compound; space group; system; theory; result
VCuO2; P63/mmc; -; TM; calculated band gap Eg 0.00 eV
ordered GaSe₀.₅S₀.₅; R3m; +1% (0001) biaxial strain; rev-vdW-DF2; electron effective mass m* 0.14 m_e
HfTaW₂C₄; C2/m; biaxially strained by +1.6% in the (001) plane, cell otherwise fixed; r²SCAN; calculated band gap Eg 0.00 eV
MgLi₂SnS₄; I4̄2m; -; PBEsol+D3(BJ); "VRH shear modulus G 14.91 GPa; E_Hill 40.15 GPa; elastic modulus C11 59.37 GPa; elastic modulus C12 44.90 GPa; elastic modulus C13 35.88 GPa"
Cu2GaAlO4; P-3m1; +1.6% biaxial strain in the (0001) plane, other dimensions held; r²SCAN; electron effective mass m* 0.55 m_e
K₃SbO₄; P4̄3n; biaxially strained by -4.5% in the (001) plane, cell otherwise fixed; TPSSh; calculated minimum direct band gap 4.244 eV
VNb₂Mn₃; I4/mmm; -; GGA-PBEsol; calculated band gap Eg 0.00 eV
ordered CrTeBr₀.₅I₀.₅; Pmm2; FM state; HSE03; maximum atom-resolved spin moment 3.336 μB
C11b Cr₂Al; -; at 2 GPa; GGA-PBEsol; "near-Fermi-level density of states (DOS, window half-width ≈ 0.2 eV) 0.851 states/eV per atom; average Fermi velocity 2.747 10⁵ m/s"
α-silver antimony sulfide; C2/c; initial structure: C2; GGA-PBEsol; relative energy vs. the C2/c polymorph 0.010 meV per atom
PbH4; I-43m; -; RPA@r2SCAN; E_f 0.56 eV/atom
Mn₃CdGe₂; P6/mmm; -; DFT-LDA; net magnetic moment μ 0.90 μ_B/atom
HgF; I4/mmm; at 1 GPa; rev-vdW-DF2; lowest optical phonon frequency at Γ (imaginary shown as negative) 44.11 cm⁻¹
Mg₂PdGaO₆; R3; -; SG4; cell volume per atom 10.1 Å^3/atom
CAsF5N2OTe2; P21/c; -; r2SCAN+D3(BJ); electron effective mass m* 2.50 m_e
BaYPt₄; F4̄3m; -; r²SCAN; E_f -0.92 eV/atom